tetragonal Sn (110)/rock-salt LiF (100)
functional: r2SCAN+rVV10
shortest nearest-neighbor distance across the interface: 3.36 Å
interfacial dipole: 0.320 eV

fcc Au (100) contact to orthorhombic SrH2 (011), lattice match 3
functional: r2SCAN+rVV10 with HSE06 band edges
remark: this method failed a lab check: a barrier's change between two metals on one substrate
Schottky barrier Φ_n: 1.59 eV
Schottky barrier Φ_p: 2.62 eV

cubic LaZn (111)/tetragonal CdZnTe2 (001) [zincblende (100)], lattice match 4
functional: r2SCAN+rVV10
remark: this method failed a lab check: work of separation
ideal work of separation (W_sep): 1.85 J/m2

trigonal MgBr2 (0001)/4H-CdBr2 (0001) [4H polytype] interface
functional: r2SCAN+rVV10 with HSE06 band edges
valence band offset of the film with respect to the substrate: -0.170 eV
conduction band offset of the film with respect to the substrate: 1.40 eV

fcc Cu (110)/monoclinic NdCuS2 (001)
functional: r2SCAN+rVV10
remark: this method failed a lab check: work of separation
ideal work of separation (W_sep): 1.42 J/m2

post-perovskite CaPtO3 (110)/cubic BaSnO3 (110) interface
functional: r2SCAN+rVV10 with HSE06 band edges
valence band offset of the film with respect to the substrate: 1.18 eV
conduction band offset of the film with respect to the substrate: 1.70 eV

trigonal MgBe2N2 (0001)/cuprite Cu2O (111) interface
functional: r2SCAN+rVV10 with HSE06 band edges
valence band offset of the film with respect to the substrate: -0.894 eV
conduction band offset of the film with respect to the substrate: 2.58 eV

Pt3Cu on amorphous ZrO2
functional: DFT-r2SCAN
remark: a learned potential made the glass
work function of the metal surface exposed by separating the interface: 5.02 eV
unrelaxed work of separation: 1.63 J/m2